Formula, Space group, System, Theory, Surface energy σ [J/m²]
(0 1 0) orthorhombic BeGeN2 surface, "Pna21, no. 33", 14.8-Å-thick slab, r2SCAN+rVV10, 2.37
(11-20) trigonal ordered Mg0.5Cd0.25Zn0.25Se surface, "P3m1, no. 156", 10.4-Å-thick slab, DFT-HSE06, 0.35